Computed values

With RPBE//r2SCAN+rVV10, we obtain for the etch step (*O)2SiF2 + F(g) → (*O)SiF3 + *O• (F• breaking the Si-O back bond, from the Si side) on am-SiO2 with 4.1 F per nm² of surface (bonded neighbors of one Si in the initial state: F (1.56 Å), F (1.58 Å), O (1.60 Å), O (1.61 Å), lateral cell area 1.45 nm²) (remark: r2SCAN+rVV10 missed its lab check on barriers; one patch of a glass that a learned potential made; one site of one small amorphous model; semilocal DFT tends to lower or remove radicals' barriers; the saddle covers only a later part of the step; the surface is metastable, as it has a lower form) a barrier height measured from the initial state of the reaction path of 0.09 eV, a relative energy of the transition state, with the separated reactants as zero of -0.42 eV and a highest overall barrier between any state and a later state on the energy profile of 0.09 eV.

Calculations on the reaction Mo(cht)(CO)3 → Mo(cht)(CO)2* + CO (Mo(cht)(CO)3 = tricarbonyl(cycloheptatriene)molybdenum) on 2×1-reconstructed Si(100) with both atoms of each dimer terminated by one H apiece (1.18 nm² supercell) with ωB97M-V//r2SCAN+rVV10 (remark: r2SCAN+rVV10 missed its lab check on barriers) yield an activation energy Ea referenced to the adsorbed state of 1.66 eV and a transition-state level, with the zero of energy at the separated reactants of 1.00 eV.